Simulation summary

gaseous AlMe2(OEt), name: ethoxodimethylaluminium by ωB97M-V//ωB97X-D3(BJ) => carbon 2p content of the orbital vacated by vertical electron removal 56 %, oxygen 2p content of the orbital vacated by vertical electron removal 26 %, hydrogen 1s content of the orbital vacated by vertical electron removal 8 %, √⟨r²⟩ of the orbital emptied upon vertical ionization 2.1 Å
SiHI2(ads) → SiHI(ads) + I(ads) on tetragonal MoSi2(110) (Mo/Si termination) by rev-vdW-DF2 (remark: this method missed its lab check) => transition-state energy relative to the adsorbed reactant 0.22 eV